isolated neutral He–Co atom pair, interaction energy as a fraction of the bare internuclear repulsion, lowest state identified by scalar-relativistic r²SCAN (remark: not checked against measurements; r2SCAN's free Co atom has a configuration that isn't the lowest in CCSD(T)) → screening function (1.6 Å apart) 0.00125, screening function (1.8 Å apart) 0.000820, screening function (2 Å apart) 0.000611, screening function (2.2 Å apart) 0.000444, screening function (2.4 Å apart) 0.000319, screening function (2.6 Å apart) 0.000222
C–C scission C2(a) → 2 C(a) on the Ru(0001) slab by rev-vdW-DF2 → C-C distance in the transition state (breaking bond) 2.03 Å, magnitude of the transition state's imaginary frequency (rigid slab) 366 cm-1, net Bader charge on the adsorbate in the transition state -0.99 e, zero-point correction to the forward barrier -0.05 eV
diamond cubic Si (space group Fd-3m), Sn on Si's site next to interstitial C, charge +1, spin 1/2, about Cs symmetry, nucleus: Si with 1 C at 1.83 Å, 3 Si at 2.33 to 2.65 Å and 1 Sn at 2.70 Å, 1.83 Å from the atom with the most spin by DD-PBE0 on HSE06 geometries (remark: sensitive to the k-mesh; rough, as it's sensitive to the k-mesh; the isotropic part lacks core polarization) → isotropic ²⁹Si hyperfine coupling a 29.6 MHz, axial ²⁹Si hyperfine coupling b (A∥ = a + 2b) -0.42 MHz
W–O bond cleavage in WO2(OH)-OWO2OH (a cluster model of WO3) by aqueous NH2OH attacking through its O atom, plus 3 explicit H2O, etchant conc. 1 M, route beginning with attachment of the incoming group to the metal by ωB97M-V/SMD//B3LYP-D4 (remark: this method missed its lab check; no saddle was found, so a constrained structure stands in for it; includes the metal's uptake of water; the metal may hold too few waters; forms with a further bridge, which can be much lower, were left out) → electronic energy of the third transition state relative to the separated reactants (W-O breaks) -77.4 kJ/mol
gaseous Si(vinyl)F3⁺, doublet, cation of: trifluoro(vinyl)silane by ωB97X-D3(BJ) → zero-point energy 1.364 eV
bixbyite In2O3 (space group Ia-3), S on O's site, charge 0 by r2SCAN meta-GGA (remark: such values missed their lab check, which had only other elements) → initial-state In 3d binding-energy shift from the perfect crystal (mean over 3 atoms 2.4 Å from the defect's centre) 0.22 eV, initial-state In 3d binding-energy shift from the perfect crystal (one atom 2.5 Å from the defect's centre) 0.25 eV
gaseous TiF4(NHMe2)⁺, doublet, in loosely held pieces, cation of: (dimethylamine)tetrafluorotitanium by ωB97X-D3(BJ) → shortest Ti-F distance 1.729 Å, Ti-N distance 4.591 Å
dissociation of adsorbed Al(C2H5)3Cl into adsorbed Al(C2H5)3 and Cl on the Al/Ir-terminated IrAl(110) surface by optB88-vdW//rev-vdW-DF2 (remark: the same calculation in rev-vdW-DF2 missed its lab check; a bond is so stretched that an adsorbate may be little more than its pieces) → activation barrier from the adsorbed reactant 0.28 eV
the gas-phase reaction HfCp2Cl2 + cyclo[NHSiH2NHSiH2] → Hf(cyclo[NSiH2NHSiH2])CpCl2 + CpH, second reactant: a molecular model of a silazane ring of two Si; surface modeled: silicon nitride by PW6B95-D3(BJ)//ωB97X-D3(BJ) (remark: not checked against measurements; a structure keeps a stray imaginary mode) → activation enthalpy at 298 K (from separated reactants, singlet path) 116.3 kJ/mol
Ni3Sn-type Al3La, cell and coordinates from the r²SCAN meta-GGA by HSE06 + Boltzmann transport with a constant mean free path (remark: the same calculation in r2SCAN missed its lab check; the mean Hall coefficient's sign depends on the scattering that is assumed; so anisotropic that a polycrystal's value can lie far from the mean) → ordinary weak-field Hall coefficient at 295 K (negative if electron-like) (field along a) 2.06 ×10⁻¹⁰ m³/C, ordinary weak-field Hall coefficient at 295 K (negative if electron-like) (field along c) -8.41 ×10⁻¹⁰ m³/C, ordinary weak-field Hall coefficient at 295 K (negative if electron-like) (averaged over directions) -1.43 ×10⁻¹⁰ m³/C
hydrogenated amorphous silicon nitride (SiN:H) with 20% H (modelled as Si44N62H26), reaction Si-N + NH3 → Si-NH2 + H-N of one molecule with one Si-N bond, at one 1.71 Å bond picked as typical, with the attacked Si bonded to 4 N, and the leaving N to 3 Si at angles of 111° and 131° to the bond, in the product by r²SCAN+rVV10 (remark: the glass is a bond-switching model; other bonds change too; the attacked bond doesn't fully break) → Bader charge of the attacked Si 3.07 e, Bader charge of the leaving N -2.06 e, Bader charge of the molecule's N -1.63 e, Bader charge of the transferred H 0.46 e
a 4-layer stack of H-MoTe2 in AbA BcB AbA BcB stacking, sites lettered from the bottom, anions in capitals by HSE06 on r²SCAN+rVV10 geometries (remark: not checked against measurements) → calculated band gap 1.37 eV
gas-phase reaction Ti(C6H6)2 → Ti(C6H6) + C6H6 by RPBE//PBE0-D3(BJ) (remark: not checked against measurements; a ground state's spin is unsure) → reaction enthalpy at 298 K 250.6 kJ/mol
reaction TaI5(g) + 13/4 SiH4(g) → TaSi2(s) + 5/4 SiI4(g) + 13/2 H2(g), per TaI5 consumed by RPBE//rev-vdW-DF2 (remark: this method missed its lab check, putting depositions too far uphill) → electronic reaction energy -1.10 eV, reaction free energy with each gas at 1 bar (200 °C) -2.94 eV, reaction free energy with each gas at 1 bar (300 °C) -3.28 eV, reaction free energy with each gas at 1 bar (400 °C) -3.63 eV
Ga- and Nb-codoped o-ZrO2 (Pca2₁), Ga at 3.12% and Nb at 3.12% of the cation sublattice, mechanically free, single SQS configuration Zr30GaNbO64, uniform polarization flip, spacer layers turn polar and polar layers turn into spacers by DFT (PBEsol) (remark: not checked against measurements; another path to the same state is lower) → switching barrier 86.7 meV per formula unit
gas-phase dissociative electron attachment e⁻ + BCl2(NHtBu) → BCl2⁻ + NHtBu by r²SCAN-D4//ωB97X-D3(BJ) (remark: not checked against measurements) → thermochemical threshold energy at 0 K 4.09 eV
gaseous CF3OCF=CF2⁺, doublet, cation of: perfluoro(methyl vinyl ether) by ωB97X-D3(BJ) → shortest C-F bond length 1.270 Å, longest C-F bond length 1.304 Å, C-C bond length 1.414 Å, shortest C-O bond length 1.278 Å, longest C-O bond length 1.495 Å
the gas-phase dissociative ionization e⁻ + Nb(NtBu)(NEt2)2 → Nb(NEt2)2 + NtBu⁺ (rearranged) + 2 e⁻ by PBE0-D3(BJ)//ωB97X-D3(BJ) (remark: not checked against measurements) → thermochemical threshold energy at 0 K 11.06 eV
ionizing collision of an electron with a free IrO2H molecule producing Ir(O)H + O⁺ + 2e by CCSD(T)//ωB97X-D3(BJ) (remark: not checked against measurements; some of this molecule's thresholds have a large triples correction) → thermochemical threshold energy at 0 K 19.62 eV
F adatom layer on HfN(100) terminated by both Hf and N atoms, lateral cell area: 1.03 nm² by rev-vdW-DF2 (remark: not checked against measurements; the program warned about an electronic state) → mean formation energy per adsorbate (1.0 per nm², against F2(g)) -5.14 eV, mean formation energy per adsorbate (3.9 per nm², against F2(g)) -5.10 eV, mean formation energy per adsorbate (5.8 per nm², against F2(g)) -5.00 eV, mean formation energy per adsorbate (7.8 per nm², against F2(g)) -4.93 eV, mean formation energy per adsorbate (9.7 per nm², against F2(g)) -4.87 eV, mean formation energy per adsorbate (11.7 per nm², against F2(g)) -4.69 eV
Si0.5Ge0.5(100)-(2×1), with one H on each dimer atom, etch step (*Si)2(*SiH)GeF + HF(g) + H2O(g) → (*Si)2GeF2 + *SiH2 + H2O(g) (HF breaking the Ge-Si dimer bond, with H2O as the proton's relay), initial bond lengths at one Ge site: Ge–F 1.76 Å, Ge–Si 2.40, 2.41, 2.45 Å, cell area 1.22 nm² by r²SCAN+rVV10 (remark: one random arrangement of the alloy) → zero-point correction to the activation barrier (from the adsorbed state) -0.09 eV, zero-point correction to the transition-state energy (relative to the separated reactants) 0.09 eV, zero-point correction to the co-adsorption energy of both molecules before reaction 0.18 eV, zero-point correction to the reaction energy (from the separated reactants to the separated products) 0.02 eV
α-cristobalite SiO2(101) with a single-silanol density of 4.9 nm⁻², band of the symmetric In-C stretch of CH3 bonded to In (one mode per cell) at the reacting site after the step O-H* + InMe3 → O-InMe2* + CH4, A_cell = 1.6 nm² by rev-vdW-DF2 (remark: the product may have lower forms) → mean length of the stretching bonds 2.149 Å
low-density amorphous structure of InGaZnO4 at 4.75 grams per cubic centimetre, In atom (bonded to 5 O at 2.02 to 2.38 Å), quenched, defect-free, sample ID 3 by r²SCAN with semicore states (remark: such values missed their lab check, which had only other elements; a learned potential made the glass) → quadrupole coupling C_Q of ¹¹⁵In -385 MHz
[MoCl3(OH)2(H2O)]⁻(aq), triplet state, octahedral geometry by B3LYP-D4/C-PCM with no outer waters → shortest bond length from Mo to Cl 2.434 Å, longest bond length from Mo to Cl 2.457 Å, shortest bond length from Mo to hydroxide 1.904 Å, longest bond length from Mo to hydroxide 1.929 Å, bond length from Mo to water 2.304 Å
gas-phase dissociative ionization e⁻ + NbO(OMe)3 → NbO(OMe)2⁺ + OCH3 + 2 e⁻ by ωB97M-V//ωB97X-D3(BJ) (remark: not checked against measurements) → thermochemical threshold energy at 0 K 11.68 eV
ZnSe (space group F-43m), (111) ISF, compressed by 3% perpendicular to the plane, with the work term for that constant stress included, periodic images 44 Å apart by TASK on r²SCAN geometries (remark: not checked against measurements; a shift away from the gap comes only from the repetition) → calculated band gap narrowing -0.024 eV, valence band edge relative to the perfect crystal's -0.008 eV, conduction band edge relative to the perfect crystal's 0.015 eV
dissociation of adsorbed (CH3)3CNH2 into adsorbed (CH3)3CNH and H on Mo(110) by rev-vdW-DF2 → N-H distance in the transition state (breaking bond) 1.34 Å, magnitude of the transition state's imaginary frequency (rigid slab) 1294 cm-1, net Bader charge on the adsorbate in the transition state -0.36 e, zero-point correction to the forward barrier -0.20 eV
freestanding HfO2 membrane with (001) faces and 6 cation layers, derived from the tetragonal P42/nmc polymorph, indices w.r.t. 3.6×3.6×5.2 Å cell, O swapped for 2 Cl on both sides, 1× per side per 25 Å² by r²SCAN+rVV10 (remark: not checked against measurements; the film left that phase as it relaxed, and what it became depends on the search) → mean cation Bader charge in cation layer 1 (counted from the face with the higher vacuum level) 2.53 e, mean cation Bader charge in cation layer 2 (counted from the face with the higher vacuum level) 2.64 e, mean cation Bader charge in cation layer 3 (counted from the face with the higher vacuum level) 2.65 e, mean cation Bader charge in cation layer 4 (counted from the face with the higher vacuum level) 2.65 e, mean cation Bader charge in cation layer 5 (counted from the face with the higher vacuum level) 2.65 e, mean cation Bader charge in cation layer 6 (counted from the face with the higher vacuum level) 2.56 e
hydroxylated wurtzite ZnO(0001) surface with 5.6 OH per nm² in bridge sites, C atom (in C2H5S; bonded to 3 H and C) of reacted EtSH (split into C2H5S (on Zn) and H (on O)), surface coverage 0.92 nm⁻² by PBEsol ΔSCF on r²SCAN+rVV10 geometries (remark: its lab check passed, but had no case like this; the slab has an unscreened polarization field; the slab's own field lowers the top's lines by roughly 0.2 eV against the substrate's; other products may be lower) → core-level C 1s binding energy (from the vacuum level of the adsorbate-free surface, calibrated to one measured line) 288.50 eV
rutile-structured TiO2 with 1 magnesium substituted for titanium and 1 missing oxygen atom per 8 formula units, most energetically favorable configuration examined, (001) film with +2% biaxial misfit strain, symmetry Cm by r²SCAN+rVV10 (remark: not checked against measurements) → effective coordination number of Ti 5.3, largest displacement of Ti from its ideal site 0.42 Å, largest displacement of O from its ideal site 0.18 Å
Al (space group Fm-3m), Bi on Al's site at the 1/2⟨110⟩ edge dislocation, Burgers vector 1/2⟨110⟩, line along ⟨112⟩, glide plane (111), one defect per 9.8 Å of line by RPBE on PBEsol geometries (remark: the same calculation in r2SCAN missed its lab check) → binding energy to the dislocation (positive if they attract) 0.87 eV
Hf (space group P63/mmc), N_{i}, N at its preferred site, with 6 Hf in its coordination shell by r2SCAN meta-GGA → Bader charge of N -1.93 e, Bader volume of N 11.1 Å³